intermetallic AuIn<sub>4</sub> [Ccce], [001], [010] shear strain component = +3%; DFT (PBEsol); density of states within about 0.2 eV of the Fermi level: 0.380 states/eV per atom; energy relative to the unstrained cell: 0.397 meV/atom; shear stress: 0.173 GPa
Zn<sub>3</sub>InAlO<sub>6</sub> (zinc indium aluminum oxide) [R3m]; HSE06+D3(BJ); calculated smallest direct gap: 3.098 eV
MoSe<sub>6</sub>Te<sub>2</sub>W<sub>3</sub>, 2D slab, -1% in-plane uniaxial strain perpendicular to the shortest lattice vector; HSE06@PBE; calculated smallest direct gap: 1.843 eV
zinc-blende GeSn, +1.5% (001) biaxial strain; PET-OMAD-S (machine-learned potential); energy relative to the unstrained cell: 2.630 meV/atom; mean in-plane stress, positive in tension: 0.973 GPa